Computed values

r²SCAN predicts that CuPTe3 in P42/mnm (-2.25% biaxial strain in the (001) plane) has a lattice constant a of 5.533 Å, a lattice constant c of 17.77 Å, a density of 5.828 g/cm³, a mean distance to the nearest neighbour of 2.536 Å, a shortest distance from Te to its first shell of neighbours of 2.514 Å and a longest distance from Te to its first shell of neighbours of 2.659 Å. r²SCAN gives tetragonal Ag1 Br4 Cu2 in P-42m (1 GPa) a lattice constant a of 5.513 Å, a lattice constant c of 5.986 Å, a density of 5.062 g/cm³, a mean distance to the nearest neighbour of 2.440 Å and a mean distance from the Br site to its 3 nearest neighbours of 2.482 Å. r²SCAN gives tetragonal Ge1 Ni2 in P4/nmm ((001)-plane biaxial strain: -2%) a lattice constant a of 3.420 Å, a lattice constant c of 6.065 Å, a density of 8.896 g/cm³, a mean distance to the nearest neighbour of 2.319 Å, a shortest distance from Ni to its first shell of neighbours of 2.303 Å and a longest distance from Ni to its first shell of neighbours of 2.746 Å. r²SCAN predicts that rhombohedral Cd1 Hg4 Se2 Te3 in R3m has a lattice constant a of 4.540 Å, a lattice constant c of 55.49 Å, a density of 7.321 g/cm³ and a mean distance to the nearest neighbour of 2.758 Å.